Compound & Symmetry & Functional & Result \\
\hline
Rb3Mg2NpSe6 & C2/m & r2SCAN+rVV10 & m*$_h$,a 3.0 m_e; b-axis hole mass m$_h$,b 9.6 m_e \\
Sr2SmBiO6 & P21/c & r2SCAN & b-axis hole mass m$_h$,b 3.5 m_e; hole effective mass at 10° from the c* axis 4.7 m_e; m$_h$ at 10° to [100] 4.9 m_e \\